r2SCAN on r2SCAN+rVV10 geometries gives an F atom (bonded to Ge; one of 4 alike) of gaseous germanium tetrafluoride (GeF4) (isolated molecule) a net Bader charge of the fluorine atom in the ground state of -0.67 e and a Bader charge on F in the core-hole state, including the charge of the hole of 0.07 e. harmonic free energies on optB88-vdW//rev-vdW-DF2 predicts that NO(ads) on CoSi2(110), mixed Co–Si termination (in-plane cell area 1.21 nm²) (remark: not checked against measurements; rough, and ignores reactions; a lower bound, as no denser layer was counted) has an equilibrium areal density of the adsorbate at 200 °C and a NO pressure of 10 Pa of 9.9 per nm², an equilibrium areal density of the adsorbate at 300 °C and a NO pressure of 10 Pa of 9.9 per nm² and an equilibrium areal density of the adsorbate at 400 °C and a NO pressure of 10 Pa of 9.9 per nm². rev-vdW-DF2//r2SCAN+rVV10 gives the reaction O-H* + RuCpEt(CO)2 → O-RuEt(CO)2* + CpH (RuCpEt(CO)2 = dicarbonyl(cyclopentadienyl)(ethyl)ruthenium) on amorphous TiO2 film surface with an areal OH density of 4.1/nm² (A = 1.46 nm² per cell) (remark: not checked against measurements; one patch of a glass that a learned potential made) an energy of the adsorbed products relative to the separated reactants of -0.13 eV, a reaction energy from the separated reactants to the separated products of 0.89 eV, a reaction energy between isolated reactants and isolated products, surface annealed of 0.72 eV and an energy of desorption of the volatile product of 1.02 eV. r2SCAN meta-GGA predicts that interstitial O in InGaZnO4 [P2/m] (Ga and Zn ordered in rows, charge 0, on the O site with 1 Ga at 1.94 Å and 3 In at 2.21 to 2.23 Å, atom: O with 2 Ga at 1.87 to 1.90 Å and 1 Zn at 1.97 Å, 4.7 Å from the defect) has a net Bader charge on O in the ground state of -1.31 e and a change in O Bader charge relative to the perfect crystal of -0.01 e. r2SCAN meta-GGA gives an O vacancy near the SiO2/GaN interface, polar faces of GaN (1.4 Å from the N-face GaN (000-1) interface (interface 2) into the amorphous SiO2, bonded to 2 Si) (remark: one site in one model; shallow levels aren't counted; includes a wider rearrangement of the stack) a stable charge state q at EF = EV (GaN) of 2 e and a charge state with the lowest formation energy for EF at the CBM of GaN of 0.00 e. r2SCAN+rVV10 gives single Li atom on free-standing monolayer 1H-MoSe2 with one Se of the top layer substituted by O (adsorption site on approach from below) an electrons lost by Li according to Bader charge analysis of 0.90 e, a m_Hirshfeld(Li) of 0.00 μB, a total magnetic moment of 1 μB and a minimum Li–Se separation of 2.48 Å. LAK ΔSCF on r2SCAN geometries predicts that an In atom (neighbours O at 2.04, 2.12, 2.23, 2.25 and 2.46 Å; H at 1.96 Å; nearest metal Ga at 3.00 Å; 1.96 Å from the defect) at interstitial H (charge -1; as H on metal; nearest metals In at 2.0 Å, In at 2.0 Å, In at 2.8 Å, In at 2.9 Å and In at 3.0 Å) in amorphous In-Ga-Zn oxide (In:Ga:Zn = 3:1:1) (remark: not checked against measurements; a learned potential made the glass; usually not the lowest form at this charge; includes a lasting rearrangement of the glass; without the cell's charged background, about 0.2 eV higher per unit of positive charge) has a core-electron binding energy shift ΔCEBE of In 3d from the In mean in the defect-free film of -0.25 eV. RPBE ΔSCF on r2SCAN+rVV10 geometries gives an F atom (bonded to Si, and to Mo of the surface; one of 3 alike) of intact adsorbed SiF4 on adsorbate-free Mo(110) (surface coverage 0.89 nm⁻²) (remark: its lab check passed, but had no case like this; at best metastable, as a reacted form is lower) a F 1s binding energy (referenced to the Fermi level, calibrated to one measured line) of 685.11 eV. DFT (PBEsol) predicts that the band of the bend of SiH bonded to three Si (2 modes per cell) at the reacting site after the step N-H* + SiMe3(NMe2) → N-SiMe3* + HNMe2 on Si(100)-(2×1):H,NH2 (one of each per dimer, NH2 at the same end of every dimer in a row) (in-plane cell area of 1.2 nm²) (remark: the product may have lower forms) has a harmonic vibrational frequency (intensity-weighted average) of 580 cm^-1. r2SCAN+rVV10 predicts that the reaction Si-O + NH3 → Si-NH2 + H-O of one molecule with one Si-O bond in Si36O75H6 model of amorphous SiO2 with a 1:6 OH-to-Si ratio (for one representative 1.61 Å Si–O bond, attacked Si coordinated by 4 O, leaving O by 2 Si, Si–O–Si angle 156°) (remark: this method missed its lab check on reaction energies; the glass is a bond-switching model) has a reaction free energy (25 °C, 1 bar of each gas) of 1.56 eV, a reaction free energy (400 °C, 1 bar of each gas) of 2.16 eV and a reaction free energy (900 °C, 1 bar of each gas) of 2.90 eV. PBE0-D3(BJ)/SMD//B3LYP-D4 predicts that the aqueous cleavage of the Si-O bond of Si(OSiH3)2(NH2)-OSiH3 (a cluster model of silicon oxynitride) by acid hydrolysis with H3O⁺ (3 further explicit waters, etchant at 1 mol/L, associative path) (remark: this method missed its lab check) has a G_rel of the 4th TS (Si–O bond-breaking step, 25 °C, separated reactants as reference) of 31.0 kJ mol⁻¹ and a ΔG(separated reactants → product complex) at 25 °C of 6.3 kJ mol⁻¹. ωB97M-V/SMD//B3LYP-D4 predicts that aqueous-phase scission of the molybdenum–oxygen bond in MoO2(OH)-OMoO2OH (a molecular model for MoO3) by the H2PO4⁻ ion (3 additional explicit water molecules, 1 M etchant, pathway in which the metal first binds the incoming group) (remark: this method missed its lab check; the vibrations don't confirm a saddle; includes the metal's uptake of water; the metal may hold too few waters; forms with a further bridge, which can be much lower, were left out) has a ΔG(isolated reactants → transition state 2) for cleavage of the Mo–O bond at 25 °C of -3.5 kJ mol⁻¹. r2SCAN+rVV10 predicts that one H2O molecule in glassy Y2O3 (most stable site in a single supercell, center 2.41 Å from the nearest unperturbed host atom, shortest guest–host distance d(H–O) = 1.55 Å, static) (remark: a learned potential made the glass; for the intact gas, which may also react with the glass) has a maximum guest harmonic frequency in the frozen-host approximation of 3160 cm^-1, a 2nd highest harmonic normal-mode frequency of the gas species with the glass network fixed of 2660 cm^-1, a rigid-host harmonic frequency ω of guest mode 3 (in descending order of frequency) of 1590 cm^-1, a guest harm. vib. freq. (4th highest, glass fixed) of 1080 cm^-1, a guest harm. vib. freq. (5th highest, glass fixed) of 940 cm^-1 and a guest harm. vib. freq. (6th highest, glass fixed) of 730 cm^-1. r2SCAN+rVV10 gives HfBr4 adsorbed on bare TiN(100) (coverage 0.86 per nm², intact) a slab deformation energy of 0.81 eV, a molecular deformation energy on adsorption of 2.63 eV, an E_int between the deformed adsorbate and surface of -7.19 eV, an E_ads,nl (nonlocal dispersion part of the adsorption energy) of -0.82 eV, a ΔZPVE upon adsorption of 0.02 eV and a top harmonic vibrational wavenumber of the adsorbate of 207 cm^-1. r2SCAN+rVV10 predicts that chlorine adatom on a free-standing trigonal-prismatic (2H) MoSe2 monolayer (remark: not checked against measurements) has a binding energy of the free neutral atom to the sheet (positive if bound) of 1.02 eV. ωB97M-V/C-PCM//B3LYP-D4 predicts that the aqueous cleavage of the Ti-N bond of Ti(OH)3-NH2 (a cluster model of the oxidised surface of a nitride of Ti) by HO2⁻ (keeping its O-O bond) (3 additional explicit water molecules, 1 M etchant, pathway in which the metal first binds the incoming group) (remark: this method missed its lab check; includes the metal's uptake of water; the metal may hold too few waters) has a G_rel of the reactant complex (RC) at 25 °C, with the infinitely separated reactants set to zero of -51.2 kJ mol⁻¹, a G(TS1) − G(separated reactants) for Ti–O formation at 25 °C of -1.5 kJ mol⁻¹, a Gibbs free energy change from the separated reactants to the bond-intact intermediate bearing a new non-water ligand on the metal center at 25 °C of -55.7 kJ mol⁻¹, a ΔG(isolated reactants → transition state 2) for cleavage of the Ti–N bond at 25 °C of -40.3 kJ mol⁻¹ and a ΔG(separated reactants → product complex) at 25 °C of -67.2 kJ mol⁻¹. r2SCAN+rVV10 predicts that the reaction O-H* + Mo(NtBu)2(NMe2)2 → O-Mo(NtBu)2(NMe2)* + HNMe2 (first ligand exchange) on hydroxylated α-Al2O3(0001), with 15.3 bridging OH per nm² (1.37 nm² cell) (remark: other bonds change too) has a Mo-O bond length of the newly formed bond in the product of 1.90 Å. PBE0-D3(BJ)/SMD//B3LYP-D4 with no outer waters predicts that the aqueous equilibrium [FeF2(H2O)4] + F⁻ ⇌ [FeF3(H2O)2]⁻ + 2 H2O (remark: the same calculation in ωB97M-V/SMD missed its lab check; the method's mean absolute error on like measurements is 8.8 log units) has a log₁₀ K_bind (25 °C) of 8.2. rev-vdW-DF2 predicts that NiF* on NiSi(010) (Ni/Si termination, cell with b < a < c) has a minimum bond length from adsorbed-species nickel to surface silicon of 2.18 Å, a shortest bond from adsorbate Ni to surface Ni of 2.46 Å, a minimum bond length from adsorbed-species fluorine to surface nickel of 2.04 Å and an intra-adsorbate Ni–F bond length of 1.89 Å. ωB97M-V//ωB97X-D3(BJ) predicts that the gas-phase dissociation IrI(CO)⁺ → Ir(CO)⁺ + I (remark: not checked against measurements) has an E_diss at 0 K of 1.98 eV. r2SCAN-D4/SMD//B3LYP-D4 gives the aqueous cleavage of the Si-N bond of Si(NH2)2F-N(SiH3)2 (a cluster model of silicon nitride) by acid hydrolysis with H3O⁺ (3 further explicit waters, etchant at 1 mol/L, associative path) (remark: this method missed its lab check) a relative Gibbs energy of TS4 (Si-O bond forming, 25 °C, separated reactants = 0) of -42.8 kJ mol⁻¹, a relative Gibbs energy of intermediate 4 (adduct, 25 °C, separated reactants taken as zero) of -60.1 kJ mol⁻¹, a ΔG‡ of TS5 measured from the separated reactants (3 H transfers, 25 °C) of -26.9 kJ mol⁻¹, a ΔG(INT5, adduct) at 25 °C relative to separated reactants of -64.1 kJ mol⁻¹, a relative free energy of TS6 (Si-N scission, 25 °C, isolated reactants = 0) of -52.1 kJ mol⁻¹ and a ΔG(separated reactants → product complex) at 25 °C of -103.1 kJ mol⁻¹. rev-vdW-DF2 gives the reaction IrCp(CO)* → Ir(Cp)* + CO* on Al/Ir-terminated IrAl(110) (remark: this method missed its lab check) a reaction barrier measured from the adsorbed reactant of 0.12 eV. LAK gives Ni2Si [Pnma] (remark: not checked against measurements) an areal ballistic conductance for transport normal to the (001) plane of 0.592 ×10¹⁵ S/m², an areal ballistic conductance for transport normal to the (100) plane of 0.663 ×10¹⁵ S/m², an areal ballistic conductance for transport normal to the (010) plane of 0.624 ×10¹⁵ S/m², an areal ballistic conductance for transport normal to the (110) plane of 0.658 ×10¹⁵ S/m², an areal ballistic conductance for transport normal to the (101) plane of 0.667 ×10¹⁵ S/m² and an areal ballistic conductance for transport normal to the (011) plane of 0.621 ×10¹⁵ S/m². r2SCAN+rVV10 gives a •N≡Ga3 center near the Si3N4 interface with polar GaN surfaces (0.8 Å into the GaN from interface 2, the N face, (000-1), of GaN against Si3N4, total charge 0, reaction: N-H + H′2 → N-H′ + HH′) (remark: one path at one site in one model; an end point may not be fully relaxed; the path dips below its start; not checked against measurements) a reaction energy, ΔE of 0.00 eV.